DFT results

## hydrogenated amorphous silicon, with 10% H (modelled as H12Si108), reaction Si-H + HBr → Si-Br + H2 of one molecule with one Si-H bond, at one 1.5 Å bond picked as typical, with the attacked Si bonded to H at 1.50, Si at 2.38, Si at 2.39 and Si at 2.41 Å, and the leaving H to 1 Si
rev-vdW-DF2 on r2SCAN+rVV10 geometries results
remark: the same calculation in r2SCAN+rVV10 missed its lab check on reaction energies; a learned potential made the glass; some cells of the glass have a lower form
energy of reaction (referenced to the free gas and pristine glass, with the byproduct desorbed to the gas phase, negative when favorable): -0.19 eV